First-principles data

When Pt₃Cu₇ (0 1 0) [C2/m, No. 12] (5.6 Å thick film) is calculated with r²SCAN, the DOS within ~0.2 eV of EF is 0.478 states/eV per atom. When the (100) surface of Ca2Al3 [Fdd2] (5.1 Å film) is calculated with r²SCAN, the DOS within ~0.2 eV of EF is 0.482 states/eV per atom. We ran PBEsol on Zr₂PdZn₂ (1 0 0) [P4/mbm, No. 127] (10.0 Å thick film) and found that its DOS within ~0.2 eV of EF is 0.803 states/eV per atom. When RhCu₈ (1 1 0) [I4/mmm, No. 139] (21.5 Å thick film) is calculated with r²SCAN, the DOS within ~0.2 eV of EF is 0.433 states/eV per atom. When La₂Pd₆Sn [P-3m1, No. 164] is calculated with r²SCAN, the DOS within ~0.2 eV of EF is 0.574 states/eV per atom. When a thin (110)-oriented layer of TaPt (approximately 9 Å in thickness, {11-22}-oriented in the parent hexagonal frame, palladium in place of the outermost platinum) is calculated with HSE12, the DOS within ~0.2 eV of EF is 0.441 states/eV per atom. We ran SG4 on Co₄ZnGa₃ (11-20) [R-3m, No. 166] (10.0 Å thick film) and found that its DOS within ~0.2 eV of EF is 0.813 states/eV per atom. We ran HISS+SOC on Pd₃CuGa₂ [P4/mmm, No. 123] and found that its DOS within ~0.2 eV of EF is 0.272 states/eV per atom. When BaInGa₂Ge [C2, No. 5] is calculated with PBEsol, the DOS within ~0.2 eV of EF is 0.299 states/eV per atom. We ran PBEsol on ZrNiSi (11-20) [P6₃mc, No. 186] (4.0 Å thick film) and found that its DOS within ~0.2 eV of EF is 0.893 states/eV per atom. We ran HISS+SOC on WCr (0 0 1) [Imma, No. 74] (12.8 Å thick film) and found that its DOS within ~0.2 eV of EF is 0.447 states/eV per atom. We ran LDA on IrNiCu₂ [P4mm, No. 99] and found that its DOS within ~0.2 eV of EF is 1.031 states/eV per atom and its Fermi-surface average of vF is 2.820 10⁵ m/s.